DFT results

When the reaction RuO4(g) + 4 CH3OH(g) → Ru(s) + 4 HCHO(g) + 4 H2O(g) is calculated with ωB97M(2) with measured sublimation enthalpies (remark: the same calculation in ωB97M-V missed its lab check), the enthalpy of reaction at 298 K is -3.38 eV.